Simulation summary

- Gd<sub>2</sub>ZrO<sub>5</sub> in P2<sub>1</sub>/c: r²SCAN (remark: without LO-TO splitting) top optical phonon 733 cm⁻¹
- ScGaO3 in C2/m: r2SCAN0 volume 11.6 Å³ per atom
- Mg<sub>2</sub>HgSeS<sub>2</sub> in Cmc2<sub>1</sub>: r2SCAN+rVV10 shear modulus 17 GPa, Young's modulus 46 GPa
- Bi<sub>2</sub>Fe<sub>4</sub>O<sub>9</sub> in Pbam: r²SCAN shear modulus 45 GPa, Young's modulus 115 GPa